DFT results

ωB97M-V/SMD//B3LYP-D4 run on fourth transition state in the aqueous cleavage of the Si-O bond of Si(NH2)(OH)2-OSiH3 (a cluster model of silicon oxynitride) by OH⁻ with N(CH3)4⁺, 3 further explicit waters, etchant at 1 mol/L, its parts already together, associative path; at this point: Si-O breaks finished: Wiberg index of the scissile Si–O bond to the leaving group = 0.17, intrinsic atomic orbital (IAO) charge on the Si center = 1.82 e, leaving-oxygen IAO charge = -1.06 e
TASK run on O-vacancy complex with 2 N in place of 2 neighboring O, near the interface between amorphous ZrO2 and the amorphous Al2O3 beneath it, 0.1 Å into the amorphous Al2O3 from interface 1 (remark: one site in one model; a metastable level in HSE06; the defect moves or rebonds away from this site; includes a wider rearrangement of the stack; the same calculation in HSE06 missed its lab check) finished: (+1/0) charge transition level above the a-ZrO2 VBM = 1.67 eV, (0/-1) charge transition level above the a-ZrO2 VBM = 4.02 eV, (-1/-2) charge transition level above the a-ZrO2 VBM = 3.96 eV
r2SCAN on HSE06 geometries run on corundum (Al2O3), Zr substitutional on Al neighboring the H interstitial, charge +1, spin 1/2, about C1 symmetry, nucleus: Zr with 1 H at 1.93 Å and 6 O at 1.99 to 2.14 Å, part of the defect, 1.93 Å from the atom with the most spin (remark: this charge is never the stable one) finished: CQ(⁹¹Zr) = -4.75 MHz, spin density integrated over the atom's Voronoi cell = 0.112 electrons
rev-vdW-DF2 run on reaction Ni(acac)* → Ni(CH3C(O)CHC(CH2)O)* + H* on Al-terminated NiAl(100), acac: acetylacetonate (remark: this method puts whole depositions too far uphill) finished: ΔEr (each adsorbed species calculated separately) = -0.88 eV
DD-r2SCAN run on beta-Si3N4 in P63/m, B on Si's site next to Hf on Si's site, in its lowest form at each charge (remark: not checked against measurements) finished: defect relaxation volume for q = 0 = 4.4 Å^3
PW6B95-D3(BJ)//ωB97X-D3(BJ) run on gas-phase abstraction Ru(cod)(CO)3 + H → Ru(cyclo[CH2CH2CHCHCH2CHCHCH])(CO)3 + H2, cod: 1,5-cyclooctadiene (remark: the same calculation in ωB97M-V missed its lab check on transition metals' reaction enthalpies) finished: enthalpy of reaction at 298 K = -88.3 kJ mol⁻¹
RPBE on r2SCAN geometries run on amorphous ZrB2 with one Zr atom replaced by Si, mean over sites (remark: not checked against measurements; a learned potential made the glass; some hops differ from the host atom's; sites were chosen for an easy hop of the host's atom) finished: Eb(solute–V_Zr), neighbouring pair, positive for attraction = 0.23 eV
HSE06 on r2SCAN geometries run on amorphous In-Zn-O with In:Zn = 1:2, In atom (bonded to 6 O at 2.06 to 2.42 Å), defect-free, quenched sample 7 (remark: such values missed their lab check, which had only other elements; a learned potential made the glass) finished: C_Q(¹¹⁵In) = -222 MHz
optB86b-vdW on r2SCAN geometries run on Mo3Si in Pm-3n, Zn diffusion by exchange with a vacancy, on Mo's site, paired with a vacancy of Mo (remark: the same calculation in r2SCAN missed its lab check; an upper bound) finished: activation energy for diffusion with a frozen-in vacancy concentration = 1.71 eV
r2SCAN+rVV10 run on Q³ α-cristobalite SiO2(101) surface (4.9 SiOH nm⁻²), band of the antisymmetric N-C stretch of CH3 bonded to N (2 modes per cell) at the reacting site after the step Al-O-H* + Hf(NMe2)4 → Al-O-Hf(NMe2)3* + HNMe2 (earlier: AlMe3 monomer binds at O-H and loses Me as CH4, then H2O replaces the grafted group's Me with OH, releasing CH4 (twice)), 1.6 nm² cell (remark: such values missed their lab check in r2SCAN+rVV10; the product may have lower forms) finished: intensity-weighted band center in the harmonic approximation = 1164 cm-1, harmonic freq. (deuterated, H → D) = 1159 cm-1
rev-vdW-DF2 run on adsorbate-free GaN(10-10), ordered monolayer of the thiol C6H6S (R-SH → RS* + H*, R = phenyl, H* on a surface anion), 4.06 molecules per nm², 2 per cell (remark: this kind of calculation missed its lab check; such changes were mostly too negative) finished: work function change upon coating (vacuum level shift, no band bending) = -0.71 eV
DFT-r2SCAN run on amorphous In-Ga-O with In:Ga = 2:1, In atom (neighbours O at 2.10, 2.11, 2.17, 2.43, 2.44 and 2.55 Å; H at 1.96 Å; nearest metal Ga at 3.20 Å; 1.96 Å from the defect) at interstitial H (charge -1; as H on metal; nearest metals In at 2.0 Å, In at 2.0 Å, Ga at 3.0 Å, Ga at 3.2 Å and In at 3.5 Å) (remark: not checked against measurements; a learned potential made the glass; usually not the lowest form at this charge; includes a lasting rearrangement of the glass; without the cell's charged background, about 0.2 eV higher per unit of positive charge; with the core hole its sign may differ) finished: initial-state In 1s core-level shift (CLS) from the mean In binding energy in the defect-free film = 0.01 eV, initial-state ΔBE(In 1s) vs. the same atom without the defect = -0.13 eV
DFT-r2SCAN run on Co in Fm-3m, C-N pair (interstitial C and interstitial N), 108-site supercell, 2.65 Å apart, sharing 2 host neighbours, C beside 6 Co, N beside 6 Co finished: relaxation volume change ΔV_rel on pairing = -0.3 Å^3, largest shift in position of any host atom = 0.14 Å, net Bader charge of carbon = -0.93 e, shortest C-Co interatomic distance = 1.84 Å, net Bader charge of nitrogen = -1.17 e, shortest N-Co interatomic distance = 1.84 Å
r2SCAN+rVV10 run on otherwise clean Si(001)-(2×1), reaction AlCl2* → AlCl* + Cl* (decomposition of an adsorbed fragment; the group's Cl moves to a surface Si atom that is three or more bonds from its site) at neighbouring atoms of two dimers in one row (Si-AlCl2 and Si-Cl), 2.36 nm² cell (remark: the surface rearranged as it relaxed) finished: change in the supercell dipole moment along the outward surface normal from the pre-reaction surface to the TS = 0.22 e Å, Hirshfeld atomic charge q of the Al reaction center at the transition state = 0.30 e, Hirshfeld atomic charge q of the Cl reaction center at the transition state = -0.06 e, change in the cell's outward dipole with the products adsorbed, from the surface before the step = 0.23 e Å
RPBE//r2SCAN+rVV10 run on clean Si(001)-2×1, with its top layer of As, neutral Bi atom on Si's site, 2.36 nm² cell (remark: r2SCAN+rVV10 missed its lab check; includes a rearrangement of the surface) finished: segregation energy from the ninth to the third atomic layer (under a dimer row), negative if favourable = 0.33 eV
DFT-r2SCAN run on Ti2CN in I41/amd, K migration by the vacancy mechanism, an ordered alloy, on Ti's site, paired with a vacancy of Ti (remark: this method missed its lab check) finished: activation energy for diffusion with a frozen-in vacancy concentration = 4.14 eV